| Compound | Symmetry | Case | observed | Functional | Remark | Result |
|---|---|---|---|---|---|---|
| langasite-type Ca3Al3Si2TaO14 | - | point defect Ge_Al, substituted fraction x = 1/9 | - | PBEsol | doubtful: the cell isn't fully relaxed | calculated largest spacing between adjacent energy levels near the Fermi level 3.321 eV; calculated HOMO-LUMO energy gap ΔE_HL 0.337 eV |
| cubic CaAgRhH6 | F-43m | - | - | revTPSS | - | calculated largest spacing between adjacent energy levels near the Fermi level 2.461 eV; calculated HOMO-LUMO energy gap ΔE_HL 2.461 eV |
| monoclinic SrTiP2O8 | C2/c | - | SrTiP2O8 (phase not stated): optical gap = 3.6 eV (UV absorption edge, UV-Vis absorption) | HSE06 | - | calculated largest spacing between adjacent energy levels near the Fermi level 4.607 eV; calculated HOMO-LUMO energy gap ΔE_HL 4.607 eV |
| antifluorite Na2Se | Fm-3m | neutral point defect H_i, simulation box of 24 atoms | - | GW (G0W0 from r²SCAN) | - | calculated largest spacing between adjacent energy levels near the Fermi level 2.283 eV; calculated HOMO-LUMO energy gap ΔE_HL 2.283 eV |
| orthorhombic BeZn3O4 | Pmn21 | - | - | r²SCAN+D4 | - | calculated largest spacing between adjacent energy levels near the Fermi level 2.239 eV; calculated HOMO-LUMO energy gap ΔE_HL 2.239 eV |
| rhombohedral LiLuC2O6 | R-3 | point defect Ti_Lu, substituted fraction x = 1/4 | - | HSE12 | doubtful | calculated largest spacing between adjacent energy levels near the Fermi level 4.069 eV |
| rhombohedral InGa2Al4N7 | R3m | - | - | mBEEF | - | calculated largest spacing between adjacent energy levels near the Fermi level 1.780 eV; calculated HOMO-LUMO energy gap ΔE_HL 1.780 eV |
| orthorhombic MgZnSe2 | Pmc21 | point defect As_Se (site 2 of 2), substituted fraction x = 1/16 | - | DD-RSH-CAM | doubtful | calculated largest spacing between adjacent energy levels near the Fermi level 1.734 eV |
| Ag2SeO4 | Fddd | Zn substituting for Ag, 1 in 8 | - | TASK | - | calculated largest spacing between adjacent energy levels near the Fermi level 1.244 eV; calculated HOMO-LUMO energy gap ΔE_HL 0.000 eV |
| orthorhombic Ga6AlP7 | Imm2 | point defect Si_P (site 4 of 4), substituted fraction x = 1/14 | - | AM05 | - | calculated largest spacing between adjacent energy levels near the Fermi level 1.124 eV; calculated HOMO-LUMO energy gap ΔE_HL 0.000 eV |
| tetragonal TaPO5 | P4/nmm | point defect As_P, substituted fraction x = 1/8 | - | DD-r²SCANH | - | calculated largest spacing between adjacent energy levels near the Fermi level 6.671 eV; calculated HOMO-LUMO energy gap ΔE_HL 6.671 eV |
| tetradymite-type Bi2Te2Se | - | Ir replacing Bi, 1 in every 14 substituted | undoped Bi2Te2Se (R-3m): band gap = 0.3 eV | HSE06 | - | calculated largest spacing between adjacent energy levels near the Fermi level 0.769 eV; calculated HOMO-LUMO energy gap ΔE_HL 0.769 eV |
| trigonal Sr9Sn3O2 | P-3m1 | - | - | PBE0-1/3 | - | calculated largest spacing between adjacent energy levels near the Fermi level 1.233 eV; calculated HOMO-LUMO energy gap ΔE_HL 1.233 eV |
| trigonal KNiAu3C6N6 | P312 | neutral point defect H_i, simulation box of 34 atoms | - | HSE06 | - | calculated largest spacing between adjacent energy levels near the Fermi level 1.014 eV; calculated HOMO-LUMO energy gap ΔE_HL 0.666 eV; net spin magnetisation per cell 3 Bohr magnetons; largest local spin magnetic moment μ_spin 1.721 Bohr magnetons |
| In4P3As | I212121 | neutral As vacancy, 32-atom cell | - | r²SCANh | - | calculated largest spacing between adjacent energy levels near the Fermi level 0.242 eV; calculated HOMO-LUMO energy gap ΔE_HL 0.000 eV |
| rhombohedral Cd8S6SeTe | R3m | neutral point defect Te_i, simulation box of 48 atoms | - | revPBE0 | - | calculated largest spacing between adjacent energy levels near the Fermi level 1.718 eV; calculated HOMO-LUMO energy gap ΔE_HL 1.718 eV |
| monoclinic CaV2O6 | C2/m | - | - | rMGGAC | - | calculated largest spacing between adjacent energy levels near the Fermi level 3.361 eV; calculated HOMO-LUMO energy gap ΔE_HL 3.361 eV |
| rhombohedral GaAl2B2As5 | R3m | point defect Pb_Ga, substituted fraction x = 1/4 | - | TASK | doubtful: the moment doesn't fit the electron count, so bands are partly filled on this k-mesh | calculated largest spacing between adjacent energy levels near the Fermi level 0.245 eV; calculated HOMO-LUMO energy gap ΔE_HL 0.000 eV |
| tetragonal NaAg2AsO4 | I-42m | - | - | r²SCAN+D3(BJ) | - | calculated largest spacing between adjacent energy levels near the Fermi level 0.996 eV; calculated HOMO-LUMO energy gap ΔE_HL 0.996 eV |
| monoclinic ZnWO4 | - | point defect Pd_Zn, substituted fraction x = 1/4 | - | HSE06 | - | calculated largest spacing between adjacent energy levels near the Fermi level 2.348 eV; calculated HOMO-LUMO energy gap ΔE_HL 2.348 eV; net spin magnetisation per cell 2 Bohr magnetons; largest local spin magnetic moment μ_spin 1.428 Bohr magnetons |
| orthorhombic In5Al3Sb8 | Amm2 | point defect Ge_Sb (site 4 of 6), substituted fraction x = 1/16 | - | r2SCAN | - | calculated largest spacing between adjacent energy levels near the Fermi level 0.627 eV; calculated HOMO-LUMO energy gap ΔE_HL 0.000 eV |
| Ag2HgGeSSe3 | Cm | Ga substituting for Ge, 1 in 4 | - | HSE06 | - | calculated largest spacing between adjacent energy levels near the Fermi level 0.728 eV; calculated HOMO-LUMO energy gap ΔE_HL 0.000 eV |
| monoclinic In2TeSe | Cm | - | - | r²SCAN+D3(BJ) | - | calculated largest spacing between adjacent energy levels near the Fermi level 0.910 eV; calculated HOMO-LUMO energy gap ΔE_HL 0.910 eV |
| Al2B4N5As | Cm | Ga substituting for Al (site 1 of 2), 1 in 8 | - | HSE06 | - | calculated largest spacing between adjacent energy levels near the Fermi level 0.631 eV; calculated HOMO-LUMO energy gap ΔE_HL 0.631 eV |